Computed values

Compound	Symmetry	Case	Method	Remark	Result
HfGe2Si3N8	C2	-1% biaxial strain in the (001) plane	rSCAN	doubtful	hole effective mass (harmonic mean over directions) 1.515 m_0
NaAuC2N2	R-3	-	optB88-vdW	doubtful	hole effective mass (harmonic mean over directions) 0.395 m_0
ordered W<sub>0.5</sub>Mo<sub>0.5</sub>SeTe	Imm2	uniaxially strained by +1% along [001]	PBE	-	hole effective mass (harmonic mean over directions) 1.103 m_0
SnSi<sub>2</sub>O<sub>6</sub>	C222	-	r2SCAN	-	hole effective mass (harmonic mean over directions) 1.955 m_0
Fe<sub>3</sub>AlO<sub>6</sub>	R3	uniaxially strained by +0.8% along [0001]	PBE	-	hole effective mass (harmonic mean over directions) 1.329 m_0; highest spin moment of any atom 3.772 μ_B; strain energy per atom 0.394 meV/atom; axial stress under uniaxial loading (tensile positive) 1.841 GPa
ordered W<sub>0.25</sub>Mo<sub>0.75</sub>O<sub>3</sub>	Pm	under uniaxial strain of +2.4% in the [100] direction, other dimensions fixed	PBEsol	-	hole effective mass (harmonic mean over directions) 1.817 m_0
TiSiC2	P3m1	-	PBE	-	hole effective mass (harmonic mean over directions) 1.519 m_0
cubic CsO<sub>4</sub>Cl	-	uniaxially strained by -0.5% along [110]	LDA	doubtful	hole effective mass (harmonic mean over directions) 2.614 m_0
Cs<sub>2</sub>LiGaH<sub>4</sub>F<sub>2</sub>	C2/m	uniaxially strained by -2% along [001]	GLLB-SC	-	hole effective mass (harmonic mean over directions) 1.269 m_0
In2GaAlN4	P3m1	+0.5% biaxial strain in the (11-20) plane	PBE	-	hole effective mass (harmonic mean over directions) 0.242 m_0; strain energy per atom 0.558 meV/atom; half-trace of the in-plane stress tensor (compression negative) 1.430 GPa
InGaO<sub>3</sub>	Cm	under uniaxial strain of -3.6% in the [010] direction, other dimensions fixed	r2SCAN	-	hole effective mass (harmonic mean over directions) 3.868 m_0
Ba<sub>2</sub>PbZr<sub>3</sub>O<sub>9</sub>	P4/mmm	-	PBEsol	doubtful	hole effective mass (harmonic mean over directions) 1.627 m_0
NaLaHf<sub>2</sub>O<sub>6</sub>	P4/mmm	-	LAK	doubtful	hole effective mass (harmonic mean over directions) 1.426 m_0
AlB<sub>5</sub>N<sub>6</sub>	Cm	-	rev-vdW-DF2	-	hole effective mass (harmonic mean over directions) 0.978 m_0
TiSi2O6	C222	+1.5% biaxial strain in the (001) plane	PBE	doubtful	hole effective mass (harmonic mean over directions) 2.300 m_0
W2Mo2Se3Te5	P3m1	-2% uniaxial strain along [0001]	LDA	-	hole effective mass (harmonic mean over directions) 1.665 m_0
MoSeTe	R3m	-	LDA	-	hole effective mass (harmonic mean over directions) 1.058 m_0
Al2TaNbO8	Pnc2	-	PBEsol	-	hole effective mass (harmonic mean over directions) 1.438 m_0
cubic PbTiO<sub>3</sub>	-	at p = 8 GPa	GLLB-SC	-	hole effective mass (harmonic mean over directions) 0.577 m_0
LuGa<sub>2</sub>AlO<sub>6</sub>	R3	-	r2SCAN	-	hole effective mass (harmonic mean over directions) 2.037 m_0
LuTa<sub>3</sub>O<sub>9</sub>	P2<sub>1</sub>/m	-2.25% equibiaxial strain in (100), other strain components zero	r2SCAN	doubtful	hole effective mass (harmonic mean over directions) 1.845 m_0
Pb2SnHfO6	P4mm	-	PBE	-	hole effective mass (harmonic mean over directions) 0.717 m_0; ΔE (vs. P4/mmm phase) -16.23 meV/atom
ordered Cs<sub>1.5</sub>Rb<sub>0.5</sub>LiInF<sub>6</sub>	R3m	-	r2SCAN	doubtful	hole effective mass (harmonic mean over directions) 6.147 m_0
YSc<sub>2</sub>In<sub>2</sub>N<sub>5</sub>	Imm2	-	WC	doubtful	hole effective mass (harmonic mean over directions) 0.460 m_0